According to r²SCAN+SOC, Sc₂VCo₂ [#15] has a magnetic anisotropy energy density of 0.026 MJ/m³ and a MCA energy of 0.0044 meV per magnetic atom.

According to r²SCAN+SOC, ZrFe₆Ga₆ [#71] has a magnetic anisotropy energy density of 0.24 MJ/m³, a MCA energy of 0.045 meV per magnetic atom, an anisotropy field Ba of 0.67 T and a hardness parameter κ of 0.61.

At the r²SCAN+SOC level, AlB2-type MnB2 [P6/mmm] shows a magnetic anisotropy energy density of -0.85 MJ/m³ and a MCA energy of -0.12 meV per magnetic atom.

As measured, MnNi3 (L1_2, Pm-3m) has a magnetic anisotropy constant of 0.03 MJ/m³. At the r²SCAN+SOC level, MnNi₃ [#139] shows a magnetic anisotropy energy density of 1.28 MJ/m³, a MCA energy of 0.090 meV per magnetic atom, an anisotropy field Ba of 2.2 T, a hardness parameter κ of 0.86 and a theoretical maximum energy product of 431 kJ/m³.

According to r²SCAN+SOC, V₁₁Al [#71] has a magnetic anisotropy energy density of 0.014 MJ/m³ and a MCA energy of 0.0024 meV per magnetic atom.

At the r²SCAN+SOC level, ScMnFe₂C [#123] shows a magnetic anisotropy energy density of -0.084 MJ/m³ and a MCA energy of -0.011 meV per magnetic atom.

According to r²SCAN+SOC, C₂₈H₃₂MnN₁₀O₈ [#2] has a magnetic anisotropy energy density of 0.0027 MJ/m³.

According to r²SCAN+SOC, CoTa₂S₅ [#63] has a magnetic anisotropy energy density of 0.34 MJ/m³ and a MCA energy of 0.33 meV per magnetic atom.